Formula  Space group  System  Functional  Result
Mg3ZnCd2S4Se2  P1, no. 1  -  evGW0@r2SCAN  theoretical Eg (direct) 3.815 eV
Mg4La4N4SO3  Cm, no. 8  +4.5% (001) biaxial strain  HSE06  theoretical band gap 1.64 eV